Calculated properties

SevenNet-0 (machine-learned potential) gives monoclinic Ni2FeS4 in C2/m, No. 12 (on the lattice of FeNi2Se4) (remark: without LO-TO splitting) a highest-frequency Γ mode without LO–TO splitting of 302 cm^-1.